When H2Se adsorbed on bare Ge(100), with buckled dimers (p(2×2)) (coverage 0.78 per nm², intact) is calculated with r2SCAN+rVV10 (remark: at best metastable, as a reacted form is lower in r2SCAN+rVV10), the shortest bond from adsorbate Se to surface Ge is 2.64 Å and the largest change in Se-H bond length on adsorption is 0.026 Å.